Calculated properties

## diamond cubic elemental silicon, N_Si-N_i pair
DFT-r2SCAN results
binding energy of the complex for (N_Si-N_i)⁰ formed from N_Si⁰ + N_i⁰ (positive means attraction): 2.19 eV

## alpha-Al2O3 (R-3c), Ge on Al's site next to Zr on Al's site
PBE0 results
remark: some electrons of Ge_Al–Zr_Al(-3) may be the host's own
binding energy of the complex for (Ge_Al-Zr_Al)³⁻ formed from Ge_Al²⁻ + Zr_Al¹⁻ (positive means attraction): 1.25 eV

## α-quartz silicon(IV) oxide, B_Si-C_Si pair
DFT-r2SCAN results
remark: the host may rearrange around B_Si–C_Si(+1)
binding energy of the complex for (B_Si-C_Si)¹⁺ formed from B_Si⁰ + C_Si¹⁺ (positive means attraction): 0.96 eV

## beta-trisilicon tetranitride, C_Si-Mg_Si pair
DFT-r2SCAN results
remark: some electrons of C_Si–Mg_Si(-4) may be the host's own; C_Si–Mg_Si(-4) may not be converged
binding energy of the complex for (C_Si-Mg_Si)⁴⁻ formed from C_Si²⁻ + Mg_Si²⁻ (positive means attraction): -1.00 eV

## m-hafnium(IV) oxide, C_O-C_O pair
DFT-r2SCAN results
remark: C_O–C_O(+8) may not be converged; the host may rearrange around C_O–C_O(+8); a level of C_O–C_O may be missing
binding energy of the complex for (C_O-C_O)⁸⁺ formed from C_O⁴⁺ + C_O⁴⁺ (positive means attraction): -2.28 eV

## baddeleyite (zirconium(IV) oxide), La_Zr-Mg_Zr pair
DFT-HSE06 results
remark: the host may rearrange around La_Zr–Mg_Zr(0)
binding energy of the complex for neutral defects (positive means attraction): 1.07 eV

## β-carborundum, Al_Si-Al_Si pair
DFT-r2SCAN results
binding energy of the complex for (Al_Si-Al_Si)²⁻ formed from Al_Si¹⁻ + Al_Si¹⁻ (positive means attraction): -0.47 eV

## indium gallium zinc oxide (P2/m), Mg_Zn-H_i pair, ordered alloy
PBE0 results
binding energy of the complex for (Mg_Zn-H_i)¹⁺ formed from Mg_Zn⁰ + H_i¹⁺ (positive means attraction): 0.01 eV